First-principles data

PbZnF6 (R-3) | HSE06 | calculated energy band gap: 4.09 eV
KHg2UCl6 (Fm-3m) | HSE06 | calculated energy band gap: 1.81 eV
AgDyTe<sub>2</sub> (P-42<sub>1</sub>m) | HSE06 (remark: 4f levels left out) | calculated energy band gap: 1.42 eV
Cl<sub>6</sub>CsNaZr (P-31c) | HSE06 | calculated energy band gap: 5.20 eV
SrZrPt (P4/nmm) | r2SCAN | calculated energy band gap: 0.00 eV
Bi3B6O14 (P1) | HSE06 | calculated energy band gap: 0.79 eV
ScZr2Ni2 (C2/m) | r2SCAN | calculated energy band gap: 0.00 eV
AlBiCo<sub>2</sub>Nb<sub>2</sub> (I-42d) | HSE06 | calculated energy band gap: 1.27 eV
AgF<sub>6</sub>Ge (P-1) | HSE06 | calculated energy band gap: 3.06 eV
F<sub>6</sub>Ga<sub>2</sub>Ti (P-3m1) | HSE06 | calculated energy band gap: 1.23 eV
Cs4SiS4 (P42/nmc) | r²SCAN+rVV10 | calculated energy band gap: 3.07 eV
Cr<sub>2</sub>Ga<sub>4</sub>O<sub>9</sub> (P-3c1) | HSE06 | calculated energy band gap: 4.91 eV
Rb3PuF6 (C2) | HSE06 | calculated energy band gap: 3.36 eV
Nb<sub>2</sub>O<sub>5</sub> (P2<sub>1</sub>/m) | HSE06 | calculated energy band gap: 4.09 eV; vs experimental value: Nb2O5 (amorphous): band gap 3.4 eV
Cs<sub>2</sub>MgP<sub>2</sub>Zn (Ibam) | HSE06 | calculated energy band gap: 1.49 eV
ErSbO₄ (P2₁/c) | HSE06 (remark: 4f levels left out) | calculated energy band gap: 4.31 eV
GdNaSe<sub>2</sub> (R-3m) | HSE06 | calculated energy band gap: 2.64 eV
O<sub>3</sub>ReSr (C2/m) | r2SCAN | calculated energy band gap: 0.91 eV
BaGa<sub>2</sub>Ge<sub>2</sub>O<sub>8</sub> (C2/c) | HSE06 | calculated energy band gap: 5.33 eV
Hf2InN (R3m) | r2SCAN | calculated energy band gap: 0.00 eV
MgVO2 (Fd-3m) | HSE06 | calculated energy band gap: 3.03 eV
Hf9Mo4Fe (P63/mmc) | r2SCAN | calculated energy band gap: 0.00 eV
Ag<sub>4</sub>PdSn (C2/m) | HSE06 | calculated energy band gap: 0.00 eV
Cu<sub>4</sub>NiZn<sub>3</sub> (Immm) | r2SCAN | calculated energy band gap: 0.00 eV